* yttrium nickel phosphide (YNiP) [P6₃/mmc]: PBEsol calculated bandgap energy 0.00 eV
* Ta-W-Mo compound TaW₃Mo₄ [Pmmm], same cell size and shape as TaV₃Mo₄: HSE06 calculated bandgap energy 0.00 eV